Simulation summary

## Ra2HgGe (Fm-3m)
r²SCAN+rVV10 results
energy of formation: -0.5 eV/atom

## LiCa2Si2 (P4/mbm)
r²SCAN results
energy of formation: -0.4 eV/atom

## Rb₂O (dirubidium oxide) (P6̄2m)
r²SCAN results
energy of formation: -1.0 eV/atom
lab value: Rb2O (Fm-3m): formation enthalpy = -78.9 kcal/mol (marked doubtful in source)

## LaAsTe (Pnma)
r²SCAN+rVV10 results
energy of formation: -1.5 eV/atom

## perovskite barium metastannate
HSE results
energy of formation: -2.3 eV/atom

## Be5Co3O8 (C2)
r²SCAN+U results
energy of formation: -2.3 eV/atom

## LiMn2AsO6 (P1)
r²SCAN+U results
energy of formation: -1.9 eV/atom

## K₃P₇ (R3c)
HSE results
energy of formation: -0.5 eV/atom

## Zr3NbCdAl2 (Pmmm)
r²SCAN results
energy of formation: -0.4 eV/atom

## Na₆AgCl₈ (I4/mmm)
r²SCAN results
energy of formation: -1.8 eV/atom

## Y₃Au₂ (R3̄)
r²SCAN results
energy of formation: -0.8 eV/atom

## Na2AgHgF7 (Imma)
r²SCAN results
energy of formation: -2.0 eV/atom